When the transition state of the gas-phase reaction Hf(CH3)2Cp2 + HOSiH2OSiH2OH → Hf(OSiH2OSiH2OH)(CH3)2Cp + CpH (singlet path, step 2 of 2; path: direct proton transfer from the second OH; second reactant: a molecular model of a pair of neighbouring silanols; surface modeled: silica) is calculated with ωB97X-D3(BJ), the abs(ν_imag) is 819 cm⁻¹, the d(Hf–O) of the additional bond between the reactants is 2.25 Å, the Mayer bond order (MBO) of the additional Hf–O bond linking the reactants is 0.44 and the net Hirshfeld charge on the first reactant moiety is 0.20 e.

When the reaction SiF* → F* + Si* on Si-terminated tetragonal WSi2(112) precovered with 4.8 Cl per nm² (lateral cell area: 1.24 nm²) is calculated with RPBE//rev-vdW-DF2 (remark: the surface itself rearranges; the layer rearranges into a higher form than its reference, and a lower one may exist), the reverse barrier referenced to the products adsorbed separately is 1.14 eV.

We ran r2SCAN+rVV10 on the reaction Al-N + H2S → Al-SH + H-N of one molecule with one Al-N bond in a-AlN (for one representative 1.87 Å Al–N bond, attacked Al coordinated by 4 N, leaving N by 3 Al, at 110° and 114° to the breaking bond) (remark: this method missed its lab check on reaction energies; a learned potential made the glass; other bonds change too; the search is unsure in glasses with a metal; the molecule falls apart with no barrier; the attacked bond doesn't fully break) and found that its product-state energy with the free molecule plus empty glass as the zero of energy (negative = more stable) is 3.53 eV.

We ran r2SCAN+rVV10 on the band of the antisymmetric Hf-N stretch of N bonded to two C and Hf (mixed with the rock of CH3 bonded to N; symmetric N-C stretch of CH3 bonded to N; 2 modes per cell) at the reacting site after the step O-H* + Hf(NMe2)4 → O-Hf(NMe2)3* + HNMe2 on Si0.5Ge0.5(100), with OH on each dimer's Si and H on its Ge, on alternate sides of the row (A_cell = 1.2 nm²) (remark: not checked against measurements; one random arrangement of the alloy; the product may have lower forms) and found that its surface-normal component of the infrared intensity per cell is 5.6 km/mol.